First-principles data

With DFT (r2SCAN), we obtain for rhombohedral CuF3 (R-3c) ((10-10)-plane biaxial strain: +2.4%) (remark: doubtful) a smallest first-neighbour distance of fluorine of 1.850 angstrom and a longest F bond length in the first coordination shell of 1.911 angstrom.